Computed values

| Formula | Case | Theory | Remark | Core-level Hf 4f7/2 binding energy (from the vacuum level of the adsorbate-free surface, calibrated to one measured line) [eV] |
|---|---|---|---|---|
| hydroxylated monoclinic HfO2(-111), with 2.3 terminal OH, 2.3 bridging OH and 2.3 H2O per nm² | surface Hf atom (bonded to 6 O, and to N of the adsorbate; 1.9 Å below the adsorbate-free surface's top heavy atom) beside the adsorbed product of the step O-H* + SiH2(NEt2)2 → O-SiH2(NEt2)* + HNEt2, coverage 0.76 per nm² | PBEsol ΔSCF on r2SCAN+rVV10 geometries | its lab check passed, but had no case like this; its calibration, in a metal, may not carry over; the product may have lower forms; less sure for a transition metal in a compound | 20.82 |